DFT results

| Crystal | Space group | Theory | Mixing energy relative to SrGaF$_{5}$ and BaGaF$_{5}$ in the C2/c structure [meV/atom] |
|---|---|---|---|
| Ga$_{2}$SrBaF$_{10}$ | C2 | DFT (PBEsol) | 2.740 |